Compound  Case  Functional  Remark  Result
4H-SiC with SiO2 films on its polar faces (model 2)  Si atom (bonded to 4 O at 1.59 to 1.63 Å; 5.5 Å into the amorphous SiO2 from the interface at the C face (000-1) of 4H-SiC) in a stack  HSE06 ΔSCF  atoms' shifts narrowly missed their lab check; one small model of the interface; the frozen core made Si's shifts 12% too large in test molecules; includes this model's interface dipole  Si 2p XPS peak shift toward higher binding energy from the average position inside the 4H-SiC 2.69 eV
HfO2/SiO2 on Si(110)  Si atom (bonded to 1 O at 1.96 Å and 3 Si at 2.33 to 2.44 Å; 0.0 Å from the defect's centre; 0.5 Å into the Si from the Si/SiO2 interface at the channel's upper face) at a Si dangling bond (backed by three Si, a centre of the Pb family) (charge +1; 0.5 Å into the Si from the Si/SiO2 interface at the channel's upper face) in a stack  HSE06 ΔSCF  atoms' shifts narrowly missed their lab check; one small model of the interface; the frozen core made Si's shifts 12% too large in test molecules  ΔEB(Si 2p) referenced to the mean EB inside the Si without the defect 1.54 eV